First-principles data

Formula; Symmetry; System; Theory; Remark; Result; measured
Pt3SSe5; P3m1, no. 156; -; rVV10; -; lowest zone-centre optic mode frequency (negative when imaginary) 28.65 cm-1; -
Co4Sb3AsS4; P1, no. 1; -; MS1; -; enthalpy of formation -0.42 eV atom⁻¹; -
Sn2Pb2SSe2Te; Pmm2, no. 25; -; LDA (VWN); doubtful: it includes the strain energy of another functional's geometry; ΔE_mix vs. Pmm2 Pb4SSe2Te and Pmm2 Sn4SSe2Te 11.13 meV atom⁻¹; -
Hf3CN2; Immm, no. 71; -; r2SCAN meta-GGA; without LO-TO splitting; top zone-centre optical mode 618 cm-1; -
Ti3Au2In; P4/mmm, no. 123; -; PBEsol+DMFT; -; "largest long-lived d-shell local moment in the paramagnetic state 0.467 μB; highest instantaneous on-site magnetic moment of the d electrons 1.716 μB; quasiparticle mass renormalization 1.467"; -
TaV5Pd4; Cmmm, no. 65; -; PET-MAD-S 1.6 (machine-learned potential); -; mean atomic volume 14.5 Å³ per atom; -
Ca2Al7GaO14; P1, no. 1; -; SevenNet-0 (machine-learned potential); -; "Hill shear modulus 42.53 GPa; Young's modulus (Voigt–Reuss–Hill average) 112.9 GPa; maximum zone-centre vibrational frequency of the computational cell 891.6 cm-1; ΔE_mix vs. C2/c CaGa4O7 and C2/c CaAl4O7 -1.144 meV atom⁻¹; Poisson's ratio (Voigt–Reuss–Hill average) 0.327; polycrystalline longitudinal sound velocity 7.414 km/s"; -
GaAlN2; Pmc21, no. 26; -3% biaxial strain in the (001) plane; MACE-MPA-0 (machine-learned potential); -; "ΔE vs. the undeformed cell 28.28 meV atom⁻¹; average of the two in-plane principal stresses (tension taken as positive) -14.41 GPa"; -
HfSnPt2Se8; P2/m, no. 10; -2.4% uniaxial strain along [100]; MACE-MPA-0+D3(BJ) (machine-learned potential); -; lowest zone-centre optic mode frequency (negative when imaginary) -56.62 cm-1; -
BeZn4Se3Te2; Imm2, no. 44; -; HSE06 hybrid DFT; doubtful: it includes the strain energy of another functional's geometry; enthalpy of formation -0.73 eV atom⁻¹; -
BaMnSi; P4/nmm, no. 129; -; r2SCAN+D3(BJ); -; net magnetization 1.22 μ_B/atom; -
stannite-type Cu2HgGeS4; -; -; r2SCAN meta-GGA; doubtful; κL,c(300 K) 1.379 W/mK; -
Al5AsSb4; R3m; at 6 GPa; HSE06 hybrid DFT; -; "lattice constant a 4.173 angstrom; cell parameter along the c axis 51.22 angstrom; ρ 4.496 g/cm³; mean nearest-neighbour distance 2.534 angstrom; minimum first-shell coordination distance d_min of As 2.411 angstrom; longest As bond length in the first coordination shell 2.498 angstrom"; -
In2Ga3Ge; Pm, no. 6; -; HSE06 hybrid DFT; -; electronic DOS in a window of about ±0.4 eV centered on the Fermi energy 0.369 states/eV per atom; -
Cs2SrMnI6; Fm-3m, no. 225; -; DFT (PBEsol); -; "maximum zone-centre vibrational frequency of the computational cell 138.2 cm-1; maximum site-projected spin moment 4.462 μB; Poisson's ratio (Voigt–Reuss–Hill average) 0.318; polycrystalline longitudinal sound velocity 2.565 km/s; shear sound speed (polycrystalline) 1.326 km/s; elastic Debye temperature θD 125.9 K"; -
Cd2AuAg; Fm-3m, no. 225; -; DFT (PBEsol); -; enthalpy of formation -0.15 eV atom⁻¹; -
β-Ti3Au; Pm-3n; -; HISS; -; calculated bandgap energy 0.00 eV; band gap = 0 eV (A15, a metal, no gap)
InSnSb2; R-3m, no. 166; -; DFT (PBEsol); -; bulk modulus K 58 GPa; -
α-B; R-3m, no. 166; +2.4% biaxial strain in the (0001) plane, other dimensions held; r2SCAN meta-GGA; -; "ΔE vs. the undeformed cell 13.91 meV atom⁻¹; average of the two in-plane principal stresses (tension taken as positive) 12.07 GPa"; -
Heusler ScCo2Sn; -; +3% biaxial strain in the (001) plane, other dimensions held; LDA (VWN); -; net magnetization 0.26 μ_B/atom; unstrained ScCo2Sn (Fm-3m): saturation moment per atom = 0.255 μB (at 4.2 or 5 K)
CaMgW2O8; I-4, no. 82; -; DFT-LDA; -; ε(0) 18.3; -
InGaSTe; Pm, no. 6; -1% biaxial strain in the (001) plane; TASK; -; calculated min. direct gap 1.859 eV; -
KBiTi2O6; P4mm, no. 99; -; r2SCAN meta-GGA; -; "lattice constant a 5.484 angstrom; ρ 5.736 g/cm³; mean nearest-neighbour distance 1.987 angstrom"; K0.5Bi0.5TiO3 (alloy, tetragonal, P4mm): density = 5.77 g/cm³ (ceramic, 298 K, X-ray density, powder XRD Rietveld)
Ta2VCo2Mo; C2/m, no. 12; -; DFT (PBEsol); -; enthalpy of formation -0.16 eV atom⁻¹; -